Simulation summary

According to r2SCAN, CoTi (space group #166) has a DOS within ~0.4 eV of EF of 1.022 states/eV per atom. According to optB88-vdW, Nb₂S₃Se (space group #156) (remark: doubtful) has a DOS within ~0.4 eV of EF of 0.688 states/eV per atom. According to PBE, Ge substituting for Al (next to 5 Al and 6 Cu) in AlCu (space group P-1) (1 in 15) has a DOS within ~0.4 eV of EF of 0.224 states/eV per atom. According to PBEsol, Al₇CoTi₄ (space group #47) (remark: not the ground state) has a DOS within ~0.4 eV of EF of 0.676 states/eV per atom, a spin polarization near EF of -8.44 % and a maximum site-projected spin moment of 0.929 μ_B. According to PBE, 1T-PtSe2 (space group P-3m1) (under -1.5% of biaxial strain in the (0001) plane) has a DOS within ~0.4 eV of EF of 0.248 states/eV per atom. According to LDA, Pt₄Se₅Te₃ (space group #156) has a DOS within ~0.4 eV of EF of 0.339 states/eV per atom. According to SCAN, CoNiSi₄ (space group #166) has a DOS within ~0.4 eV of EF of 0.182 states/eV per atom. According to LDA, I substituting for S (site 3 of 6) in ZrMoS3Te (space group P3m1) (5.56% I) has a DOS within ~0.4 eV of EF of 0.248 states/eV per atom.